Calculated properties

## Ti3Se4 (space group P63/m), neutral Se vacancy (6-fold site), 28-atom cell
DFT-PBE results
average displacement of first-nearest-neighbor atoms away from the defect site: 0.033 angstrom
largest atomic shift in the host crystal: 0.080 angstrom

## ordered GaTe0.75Se0.25 (space group P3m1), neutral antisite Ga on the Te sublattice (GaTe) (site 1 of 3), +2.25% biaxial strain in the (0001) plane, 32-atom supercell
PBE+D3(BJ) results
average displacement of first-nearest-neighbor atoms away from the defect site: 0.032 angstrom
largest atomic shift in the host crystal: 0.075 angstrom

## B20 CoSi, neutral Si vacancy defect (VSi), calculated in a cell of 32 atoms
DFT-r2SCAN results
remark: doubtful: the result may have an error that comes from the set-up or the analysis
average displacement of first-nearest-neighbor atoms away from the defect site: -0.018 angstrom

## PtAgCuZn (space group Pmm2), neutral Zn vacancy defect (VZn), calculated in a cell of 32 atoms
DFT-r2SCAN results
average displacement of first-nearest-neighbor atoms away from the defect site: -0.029 angstrom
largest atomic shift in the host crystal: 0.120 angstrom

## TiOsP (space group P31m), neutral Ti vacancy defect (VTi), calculated in a cell of 27 atoms
DFT-PBEsol results
average displacement of first-nearest-neighbor atoms away from the defect site: 0.008 angstrom
largest atomic shift in the host crystal: 0.514 angstrom

## ordered Hf0.75Ti0.25O2 (space group P-43m), neutral Hf vacancy defect (VHf), calculated in a cell of 24 atoms
DFT-PBEsol results
average displacement of first-nearest-neighbor atoms away from the defect site: 0.229 angstrom
largest atomic shift in the host crystal: 0.274 angstrom

## Ta2O5 (space group Cmmm), neutral O vacancy defect (VO) (site 1 of 3), calculated in a cell of 28 atoms
DFT-r2SCAN results
average displacement of first-nearest-neighbor atoms away from the defect site: 0.043 angstrom
largest atomic shift in the host crystal: 0.213 angstrom

## CoFe (space group C2/m), neutral Co vacancy defect (VCo) (14-fold site), calculated in a cell of 24 atoms
DFT-PBE results
average displacement of first-nearest-neighbor atoms away from the defect site: -0.025 angstrom
largest atomic shift in the host crystal: 0.070 angstrom

## Na2Li2Ba3SrH12 (space group P-4m2), neutral antisite Ba on the Na sublattice (BaNa), calculated in a cell of 40 atoms
DFT-PBE results
average displacement of first-nearest-neighbor atoms away from the defect site: 0.104 angstrom
largest atomic shift in the host crystal: 1.067 angstrom

## ordered Mg0.5Cd0.5S (space group P3m1), neutral antisite Mg on the Cd sublattice (MgCd), calculated in a cell of 36 atoms
DFT-PBE results
average displacement of first-nearest-neighbor atoms away from the defect site: -0.087 angstrom
largest atomic shift in the host crystal: 0.097 angstrom

## Hg2Zn3S5 (space group Cm), neutral S vacancy (site 2 of 5), 30-atom cell
DFT-r2SCAN results
average displacement of first-nearest-neighbor atoms away from the defect site: -0.198 angstrom
largest atomic shift in the host crystal: 0.604 angstrom

## MgCdZn4O6 (space group P3m1), neutral Zn vacancy defect (VZn) (site 3 of 4), calculated in a cell of 36 atoms
DFT-PBE results
average displacement of first-nearest-neighbor atoms away from the defect site: 0.335 angstrom
largest atomic shift in the host crystal: 0.378 angstrom

## L11 PtCu (space group R-3m), neutral Pt vacancy defect (VPt), calculated in a cell of 32 atoms
DFT-PBEsol results
average displacement of first-nearest-neighbor atoms away from the defect site: -0.049 angstrom
largest atomic shift in the host crystal: 0.058 angstrom

## PbSiC2 (space group P-4m2), neutral antisite Pb on the Si sublattice (PbSi), calculated in a cell of 32 atoms
DFT-PBE results
average displacement of first-nearest-neighbor atoms away from the defect site: 0.312 angstrom
largest atomic shift in the host crystal: 0.313 angstrom

## Li2CdMn3O8 (space group R-3m), neutral Mn vacancy, 28-atom cell
DFT-PBE results
average displacement of first-nearest-neighbor atoms away from the defect site: 0.229 angstrom
largest atomic shift in the host crystal: 0.394 angstrom

## ordered W0.25Mo0.75N (space group P-3m1), neutral W vacancy defect (VW), calculated in a cell of 32 atoms
DFT-PBE results
average displacement of first-nearest-neighbor atoms away from the defect site: 0.002 angstrom
largest atomic shift in the host crystal: 0.107 angstrom